Computed values

Co2SSe (P-4m2) was studied in DFT (LDA), where its N(E) within ~0.4 eV of E_F equals 0.991 states/eV per atom.

Within WC, Re2Se3Te (P-3m1) is found to have a N(E) within ~0.4 eV of E_F of 0.731 states/eV per atom.

Within DFT-r2SCAN, ordered Hf₀.₂₅Ti₀.₇₅Si₂ (Imm2) is found to have a N(E) within ~0.4 eV of E_F of 0.260 states/eV per atom.

ordered Sn₀.₅Si₀.₅Ge₄C (Cm) was studied in DFT-PBEsol, where its N(E) within ~0.4 eV of E_F equals 0.104 states/eV per atom.

Within GFN1-xTB (tight binding), NbSi₅C₃Ge₃ (P3m1) is found to have a N(E) within ~0.4 eV of E_F of 0.537 states/eV per atom.

ordered NbS₀.₇₅SeTe₀.₂₅ (P3m1) was studied in DFT-r2SCAN, where its N(E) within ~0.4 eV of E_F equals 0.727 states/eV per atom.

HfZr₅N₆ (P6̄m2) (biaxially strained by +2.4% in the (101̄0) plane) was studied in DFT-PBEsol, where its N(E) within ~0.4 eV of E_F equals 0.299 states/eV per atom, its strain energy equals 22.92 meV atom⁻¹ and its average in-plane stress (σ_xx + σ_yy)/2 (tensile > 0) equals 12.68 GPa.

HfTa (I4₁/amd) was studied in revPBE, where its N(E) within ~0.4 eV of E_F equals 1.569 states/eV per atom.

WIr3O8 (P2/m) was studied in DFT-r2SCAN, where its N(E) within ~0.4 eV of E_F equals 0.466 states/eV per atom.

Ag2CuIn (P3m1) was studied in DFT-r2SCAN, where its N(E) within ~0.4 eV of E_F equals 0.282 states/eV per atom.

Within DFT (LDA), Mn₄Ni₃Pd (Im3̄m) (biaxially strained by +2% in the (111) plane) is found to have a N(E) within ~0.4 eV of E_F of 0.871 states/eV per atom, a largest local spin magnetic moment μ_spin of 3.135 Bohr magnetons, a strain energy of 10.68 meV atom⁻¹ and an average in-plane stress (σ_xx + σ_yy)/2 (tensile > 0) of 7.506 GPa.

Within DFT-PBEsol, RuMo₃Si₈ (Cmmm) (-2% [010] uniaxial strain) is found to have a N(E) within ~0.4 eV of E_F of 0.312 states/eV per atom, a strain energy of 6.960 meV atom⁻¹ and a tension-positive uniaxial stress of -7.416 GPa.

RuVIr₂Si₈ (P2/m) (at 2.5 GPa) was studied in DFT-PBE, where its N(E) within ~0.4 eV of E_F equals 0.496 states/eV per atom.

MgFeCr₄O₈ (Imm2) (+0.75% [100] uniaxial strain) was studied in DFT-PBE (remark: doubtful), where its N(E) within ~0.4 eV of E_F equals 0.212 states/eV per atom and its spin polarization near the Fermi level equals -99.15 %.

Ir₁₁Ni (P6̄m2) (+2.4% [11̄00] uniaxial strain) was studied in DFT (LDA), where its N(E) within ~0.4 eV of E_F equals 1.339 states/eV per atom.

Within DFT-PBE, spinel ZnNi₂O₄ is found to have a N(E) within ~0.4 eV of E_F of 0.519 states/eV per atom, a spin polarization near the Fermi level of 88.93 % and a largest local spin magnetic moment μ_spin of 0.786 Bohr magnetons.

Within DFT-PBE, ordered Ba₀.₅Sr₀.₅HfPd₂Bi₂ (R3m) (remark: doubtful) is found to have a N(E) within ~0.4 eV of E_F of 0.248 states/eV per atom.

CaRuO3 (Imma) was studied in revPBE, where its N(E) within ~0.4 eV of E_F equals 0.499 states/eV per atom, its spin polarization near the Fermi level equals -36.34 % and its largest local spin magnetic moment μ_spin equals 1.017 Bohr magnetons.

Within DFT (LDA), ordered WSe₀.₂₅Te₁.₇₅ (Pm) is found to have a N(E) within ~0.4 eV of E_F of 0.276 states/eV per atom.

HfNb2TiO8 (Pm) (+1.2% uniaxial strain along [100]) was studied in DFT-r2SCAN, where its N(E) within ~0.4 eV of E_F equals 0.432 states/eV per atom, its strain energy equals 0.629 meV atom⁻¹ and its tension-positive uniaxial stress equals 1.705 GPa.

Ti₃Mo₅N₈ (Pmm2) (+1.5% [001] uniaxial strain) was studied in revPBE, where its N(E) within ~0.4 eV of E_F equals 0.332 states/eV per atom.

Ti6AlSiC4 (P-6m2) was studied in DFT-PBE, where its N(E) within ~0.4 eV of E_F equals 0.324 states/eV per atom.

Within DFT-PBEsol, NbSn₂ (Fddd) (+1.2% [001] uniaxial strain) is found to have a N(E) within ~0.4 eV of E_F of 0.531 states/eV per atom, a strain energy of 1.596 meV atom⁻¹ and a tension-positive uniaxial stress of 1.909 GPa.

Within DFT (LDA), Eu₄Ag₃InAs₄ (P6̄m2) (at 1.5 GPa) (remark: doubtful) is found to have a N(E) within ~0.4 eV of E_F of 1.028 states/eV per atom and a spin polarization near the Fermi level of 71.11 %.